Computed values

With PBEsol on HSE06 geometries, we obtain for the Be_Ga-Li_Ga complex in monoclinic gallia (charge 0, spin 1/2, on the Ga site with 4 O at a mean 1.84 Å and the Ga site with 4 O at a mean 1.84 Å, about C1 symmetry, nucleus: Ga with 4 O at 1.82 to 1.87 Å, 1.87 Å from the atom with the most spin) (remark: the isotropic part lacks core polarization) an A_iso(⁶⁹Ga) of -63.0 MHz and an axial hyperfine coupling constant b of ⁶⁹Ga (with A∥ = a + 2b) of 1.26 MHz.